According to DFT (r2SCAN), CeCoB4 (I4/mmm) has a net magnetic moment of 0.07 μB per atom.
At the DFT (r2SCAN) level, Be2B2O5 (Cmc21) shows a net magnetic moment of 0.00 μB per atom.
According to DFT (r2SCAN), the (101) surface of VAsO5 (P1) (remark: may be polar) has a surface energy of 0.48 J/m².
According to HSE06+D3, ScNbF7 (Imma) has a volume of 16.4 Å³ per atom.
At the r2SCAN+rVV10 level, PdCrSe3 (R-3) shows a formation energy of -0.54 eV per atom.
At the r2SCAN+U+rVV10 level, Sn2VO5 (P21/c) shows a formation energy of -2.07 eV per atom.
According to r2SCAN+rVV10, NaYAu2As2 (Pnnm) has a formation energy of -0.76 eV per atom.
According to DFT (PBEsol), CaCoN (P42/mmc) has a net magnetic moment of 0.00 μB per atom.